- Co at the Σ3 (111)[11̄0] symmetric tilt grain boundary in bcc W, 1.44 solute atoms per nm²: PBEsol (remark: the same calculation in r2SCAN missed its lab check) lowest segregation energy E_seg,min with respect to the most stable solute site in bulk W (negative if bound) -1.93 eV